DFT results

Calculations on Ni3GeTe2 (P63/mmc) with HSE06+D3(BJ) yield a density of states within about 0.4 eV of the Fermi level of 0.399 states/eV per atom.
With DFT-r2SCAN, we obtain for substitutional rhenium on the tin site in K2NiF4-type SnBa2O4 (1 in 5) a lattice constant a of 4.143 Å, a lattice constant c of 13.31 Å, a mean distance from the doped site to its 6 nearest neighbours of 2.044 Å and a change in volume per atom of -0.811 %.
With MACE-MPA-0 (machine-learned potential), we obtain for trigonal GaIrBaO6 (P312) (remark: without LO-TO splitting) a highest zone-center phonon of 659 cm-1.
Calculations on rhombohedral In2Cd2O5 (R3m) with DFT-r2SCAN yield a formation energy of -1.50 eV/atom.
With r²SCAN+D3(BJ), we obtain for trigonal Ga3N2P (P31m) a theoretical widest gap near the Fermi level of 0.505 eV and a theoretical gap between filled and empty levels of 0.505 eV.
Calculations on substitutional hafnium on the zirconium site in cubic FeRuZrSc (F-43m) (1 in 8) with PET-OMat-S (machine-learned potential) yield a substitution energy of -0.22 eV.
Calculations on monoclinic TiMn2Se4 (Cm) with DFT (LDA) yield a magnetic moment of 1.31 μB/atom.
Calculations on a neutral Pt vacancy in CaYPt2 (P4/mmm) (32-atom cell) with HISS yield a density of states within about 0.4 eV of the Fermi level of 0.375 states/eV per atom.
With DFT-HSE06, we obtain for the (100) facet of monoclinic Sn2Au3Sb (C2/c) (10.2 Å film) a work function of 4.32 eV.
Calculations on substitutional tungsten on the titanium site (next to 4 Co, 4 Ru and 6 Ti) in tetragonal CuCoRuTi3 (P4mm) (1 in 12) with PET-OMat-S (machine-learned potential) yield a substitution energy of 1.52 eV.
Calculations on a neutral selenium-on-tellurium antisite defect (next to 2 Mg and 2 Zn) in monoclinic Zn3MgSeTe3 (Cm) (32-atom cell) with AM05 yield a theoretical widest gap near the Fermi level of 1.189 eV and a theoretical gap between filled and empty levels of 1.189 eV.
Calculations on the (010) facet of monoclinic In4BaSb2 (C2/m) (10.2 Å film) with DFT-HSE06 yield a theoretical band gap of 0.00 eV.